Crystal; Space group; System; Method; Volume [Å³/atom]
magnesium zinc oxide (MgZn3O4); No. 215; -1.5% uniaxial strain along [001]; r²SCAN; 11.8